compound	symmetry	system	method	remark	N(E) within ~0.4 eV of EF [states/eV per atom]
Ti8C3N2	C2/m, #12	-	DFT (LDA)	-	0.482
In3Se4	R-3m, #166	Sb replacing In (Sb_In) (6-fold site), 1 in every 12 substituted	hybrid DFT (HSE06)	-	0.230
Ca2MgAg4Al3	P-4m2, #115	Ti replacing Ca (Ti_Ca), 25% Ti-doped	DFT (r2SCAN)	-	0.447
NbMo2Pt4Al4	Cm, #8	-	DFT (r2SCAN)	doubtful: the average over energy may be far from the value at the Fermi level itself, and can even change the other way	0.510
Cu2RhI6	R-3, #148	-	HSE06+D3(BJ)	-	0.751
La3Pt9ZnB2	P-3m1, #164	Cl replacing B (Cl_B), 1 in every 4 substituted	hybrid DFT (HSE06)	-	0.181
SrFe2P4	I4/mmm, #139	neutral P-on-Fe antisite defect (P_Fe), 28-atom supercell	HSE03	-	0.370
YPtPdIn	P-3m1, #164	neutral Y-on-In antisite defect (Y_In) (next to 6 Pd), 32-atom supercell	hybrid DFT (HSE06)	-	0.437
Ca3RhZn3	P-1, #2	Al replacing Zn (Al_Zn) (3-fold site), 1 in every 12 substituted	DFT (r2SCAN)	-	0.577
Ti3Ge	I4/mmm, #139	Bi replacing Ge (Bi_Ge), 1 in every 9 substituted	hybrid DFT (HSE06)	-	0.699
Hf2Zr2WC5	R3m, #160	Nb replacing Hf (Nb_Hf) (site 2 of 2), 1 in every 6 substituted	r²SCAN+SOC	doubtful: the cells may differ in a second way, such as a distortion that only some of them made, so their differences needn't come from the stated change	0.173
Sr3Pt4Ge2	C2/m, #12	-	DFT (PBEsol)	-	0.427
Mg2RuSn	P6_3/mmc, #194	-	OFR2	doubtful: the average over energy may be far from the value at the Fermi level itself, and can even change the other way	0.605
Y2Pt2In3	C2/m, #12	-	revTPSS	-	0.606
Ti5NbC2N4	P3m1, #156	neutral N vacancy (V_N) (site 4 of 4), 48-atom supercell	DFT (r2SCAN)	doubtful: the cells may differ in a second way, such as a distortion that only some of them made, so their differences needn't come from the stated change	0.326
fcc Cu	-	-	DFT (PBEsol)	-	0.300
Mg6CoSn2	P-62m, #189	-	DFT (LDA)	-	0.490
W2N3	Cm, #8	-	HSE12s	doubtful: the average over energy may be far from the value at the Fermi level itself, and can even change the other way	0.045
Nb2Co3Al	P6_3/mmc, #194	-	HSEsol	-	0.844
MgLa2Pd3As4	C222, #21	-	r²SCAN+rVV10+SOC	-	0.316
Ni2Si3	P63/mmc	Al substituting for Ni, 1 in 12	DFT (PBEsol)	-	0.278
CaCuBN	P4/nmm	neutral Cu vacancy, 32-atom cell	rev-vdW-DF2	-	0.276
SrMgNiGa	R3m, #160	-	GAM	-	0.662
Hf6FeSe2	P31m, #157	P replacing Se (P_Se), 1 in every 6 substituted	DFT (PBEsol)	-	0.674
YbMgGe	Pnma, #62	neutral Yb vacancy (V_Yb), 24-atom supercell	DFT (PBEsol)	-	4.502
AgBiSb2Te4	I4/mmm, #139	-	r²SCAN+D3(BJ)-ATM	-	0.457
Sc2IrO6	P4_2/mnm, #136	Sr replacing Sc (Sr_Sc), 1 in every 8 substituted	DFT (PBEsol)	-	0.623
Ti2WIn	P4/mmm, #123	-	HSE12	-	0.392
Pt3Bi2Se2	I2_13, #199	Pd replacing Pt (Pd_Pt), 1 in every 12 substituted	r²SCAN+SOC	-	0.298
Mg8LaAg4	I4/mmm	Pb substituting for Ag, 12.5% Pb	DFT (PBEsol)	-	0.466
Hf2Cu2Ga	P4/mbm, #127	-	hybrid DFT (HSE06)	-	0.436
BaMg2PtSi	I4mm	neutral Si interstitial, 25-atom cell	DFT (r2SCAN)	doubtful: the average over energy may be far from the value at the Fermi level itself, and can even change the other way	0.367